DFT results

r2SCAN+rVV10 predicts that the etch step (*O)2SiF2 + NF3(g) → (*O)SiF3 + *ONF2 (NF3 breaking the Si-O back bond) on a-SiO2 with 4.1 F atoms/nm² (at the Si that starts bonded to F at 1.56, F at 1.58, O at 1.60 and O at 1.61 Å, whose 1.61 Å bond breaks, 1.45 nm² cell) (remark: one patch of a glass that a learned potential made; one site of one small amorphous model; the surface is metastable, as it has a lower form) has a length of the new Si-F bond in the product of 1.57 Å and a length of the new O-N bond in the product of 1.40 Å.
DD-RSH-CAM gives a cerium dopant on a niobium site in B-Nb2O5 [C2/c, monoclinic] a distance from the Ce atom to its nearest neighbour, O (charge +3) of 2.12 Å, a displacement of the Ce atom from the lattice site (charge +3) of 0.08 Å, a distance from the Ce atom to its nearest neighbour, O (charge -1) of 2.02 Å, a displacement of the Ce atom from the lattice site (charge -1) of 0.11 Å, a distance from the Ce atom to its nearest neighbour, O (charge -2) of 2.18 Å and a displacement of the Ce atom from the lattice site (charge -2) of 0.19 Å.
DFT-r2SCAN predicts that an O atom (bonded to 1 In and 3 Zn; 3.33 Å from the defect) at two interstitial H from a split H2 (charge 0; as one H on metal and a hydroxyl; the metals nearest to either H are Zn at 1.6 Å, Zn at 2.4 Å, Zn at 2.5 Å, In at 2.6 Å and In at 2.7 Å) in indium zinc oxide (amorphous, 1 In per 5 Zn) (remark: not checked against measurements; a learned potential made the glass; includes a lasting rearrangement of the glass; with the core hole its sign may differ) has an initial-state O 1s binding-energy shift (relative to its element's mean in the defect-free film) of 0.27 eV and an initial-state O 1s binding-energy shift (relative to the same atom without the defect) of 0.03 eV.
ωB97X-D3(BJ) gives GeH2I2 + HI → GeHI3 + H2 (gas-phase protonolysis) a reaction entropy at 298 K and 1 bar of -32.8 J/(mol K) and a zero-point contribution to the reaction enthalpy of -6.6 kJ/mol.